Calculated properties

Calculations on NbTaNa$_2$O$_6$ (R3) with DFT (PBE) yield a m$_e$* of 0.66 m_e.